DFT results

We ran HISS on Sn substituting for Si close to the interface of SiO2 with the polar 4H-SiC surfaces (1.2 Å into the amorphous SiO2 from interface 2, the C face, (000-1), of 4H-SiC against SiO2, at a site bonded to 1 C + 3 O, Fermi level at the VBM of 4H-SiC, against grey Sn and Si) (remark: one site in one model; includes a wider rearrangement of the stack; its depth differs with its charge; a hybrid's energy for a metal is a doubtful reference; not checked against measurements) and found that its formation energy (charge -1) is 8.42 eV and its formation energy (charge -2) is 11.70 eV. We ran rev-vdW-DF2 on CH3O adsorbed on Ir(211) with a precoverage of 1.8 CH2CHCH2 nm⁻² (1.09 nm² cell) (remark: this method missed its lab check on clean surfaces) and found that its formation energy (against CH4(g), H2O(g) and H2(g)) is 0.41 eV and its change in adsorption energy from the clean surface (positive if weaker) is 0.15 eV. When Al(CH3)2 on η2-CuAl(001), Al/Cu termination, axes chosen so that b < c < a is calculated with r2SCAN+rVV10//rev-vdW-DF2 (remark: the same calculation in rev-vdW-DF2 missed its lab check), the formation energy (against Al(s), CH4(g) and H2(g)) is 0.51 eV. We ran RPBE//rev-vdW-DF2 on CH3CH2O adsorbed on Ru(0001) precovered with 11.8 F per nm² (1.02 nm² cell) (remark: the same calculation in rev-vdW-DF2 missed its lab check on clean surfaces) and found that its formation energy (against CH4(g), H2O(g) and H2(g)) is 2.71 eV and its change in adsorption energy from the clean surface (positive if weaker) is 0.87 eV. We ran rev-vdW-DF2 on a single H atom bound to the Rh(211) slab already carrying 2.2 C2H5C5H4 fragments per nm² (1.78 nm² cell) (remark: this method missed its lab check on clean surfaces; the search may have missed a lower arrangement of the layer) and found that its formation energy (against H2(g)) is -0.50 eV. We ran optB88-vdW//rev-vdW-DF2 on CH3CCHCCH2 surface species on a NiAl(100) slab with aluminum termination (remark: the same calculation in rev-vdW-DF2 missed its lab check) and found that its formation energy (against CH4(g) and H2(g)) is 3.60 eV. When Co/Si-terminated CoSi2(110) with adsorbed CH2NHC is calculated with RPBE//rev-vdW-DF2 (remark: the same calculation in rev-vdW-DF2 missed its lab check), the formation energy (against CH4(g), NH3(g) and H2(g)) is 3.73 eV. When near-interface H interstitial in GeO2/Ge(001) (0.1 Å into the Ge from interface 2, bonded to 1 O at charge +1, bonded to 1 O at charge -1, Fermi level at the VBM of Ge, against H2 molecules) is calculated with r²SCAN (remark: one site in one model; the H stays a proton, with its electrons on the stack's own atoms; not checked against measurements), the formation energy (charge 0) is 0.82 eV and the formation energy (charge -1) is 0.78 eV. When atomic N adsorbed on Al/Cu-terminated θ-CuAl2(101) is calculated with RPBE//rev-vdW-DF2 (remark: the same calculation in rev-vdW-DF2 missed its lab check; the surface itself rearranges), the formation energy (against NH3(g) and H2(g)) is 0.14 eV. When SiH3 adsorbed on Si-terminated NbSi2(10-12) precovered with 16.3 F per nm² (1.53 nm² cell) is calculated with r2SCAN+rVV10//rev-vdW-DF2 (remark: the same calculation in rev-vdW-DF2 missed its lab check on clean surfaces; the surface itself rearranges; the layer rearranges into a higher form than its reference, and a lower one may exist; the layer has a lower arrangement that the search missed; may include a further rebuilding of the surface), the formation energy (against SiH4(g) and H2(g)) is 0.43 eV and the change in adsorption energy from the clean surface (positive if weaker) is 1.40 eV. We ran optB88-vdW//rev-vdW-DF2 on OH adsorbed on Mo(110) precovered with 2.3 acac per nm² (1.75 nm² cell, acac: acetylacetonate) (remark: the same calculation in rev-vdW-DF2 missed its lab check on clean surfaces; the layer rearranges into a lower form than its reference) and found that its formation energy (against H2O(g) and H2(g)) is -1.28 eV. We ran r²SCAN on an O vacancy near the interface of amorphous HfO2 on amorphous Al2O3 (4.1 Å into the amorphous Al2O3 from interface 1, at a site bonded to 3 Al, Fermi level at the VBM of amorphous HfO2, against O2 molecules) (remark: one site in one model; a nearby site is lower; a lower state of another sort isn't counted; a lower structure may be missing; not checked against measurements) and found that its formation energy (charge +2) is 0.61 eV.